According to r²SCAN, CePr₃Pm₂N₆ (space group C2/m, no. 12) has a Ce 5d PDOS per atom integrated over occupied states of 1.7, an E_F-referenced center of mass of the occupied Ce 5d partial DOS of -2.88 eV, a Ce 4f PDOS per atom integrated over occupied states of 0.9, an E_F-referenced center of mass of the occupied Ce 4f partial DOS of -1.77 eV, a Pr 5d PDOS per atom integrated over occupied states of 1.5 and an E_F-referenced center of mass of the occupied Pr 5d partial DOS of -2.66 eV. At the r²SCAN level, Sc₄TiN₄ (space group I4/m, no. 87) shows an imaginary part of the interband dielectric function at 0.5 eV of 33, an imaginary part of the interband dielectric function at 0.75 eV of 20, an imaginary part of the interband dielectric function at 1 eV of 28, an imaginary part of the interband dielectric function at 1.25 eV of 16, an imaginary part of the interband dielectric function at 1.5 eV of 8.1 and an imaginary part of the interband dielectric function at 2 eV of 4.2. At the r2SCAN+U level, Cs2CoO3 (space group Cmce) shows a heat of formation of -1.40 eV atom⁻¹. According to r2SCAN+U, Cs₂Ni₃PdF₁₂ (space group R-3m, no. 166) has a mean Ni spin moment together with the spin it induces in its surroundings of 2 μB. At the r²SCAN level, Rh3S8 (space group R-3) shows a N_4d(E_F) of Rh in states/(eV·Rh atom) of 0.78 and a N_3p(E_F) of S in states/(eV·S atom) of 0.20. At the r²SCAN level, LaHfNbO₆ (space group P-31c, no. 163) shows a magnitude of the Hf quadrupole coupling constant of 823 MHz, a highest zero-field quadrupole resonance frequency of the Hf nuclei of 176 MHz, a principal EFG component V_zz at the Nb site of 2.13 ×10²¹ V/m², a niobium electric field gradient (EFG) asymmetry parameter of 0.00, a magnitude of the Nb quadrupole coupling constant of 16.5 MHz and a highest zero-field quadrupole resonance frequency of the Nb nuclei of 2.75 MHz. At the r2SCAN shifted to the HSE06 gap level, La₂Cd₂SbPO₂ (space group P4mm, no. 99) shows a refractive index extrapolated to infinite wavelength of 3.12, a high-frequency dielectric constant of 9.72, a n(589 nm) of 3.68, a Δn (long-wavelength limit) of 0.027, a birefringence value (Δn) at λ = 589 nm of 0.081 and an absorption threshold for vertical transitions at α = 1 μm⁻¹ of 1.88 eV. At the r²SCAN level, Ag2(NH3)(N5)2 (space group P21/c) shows a ΔE(VB1–VB2) of 0.00 eV.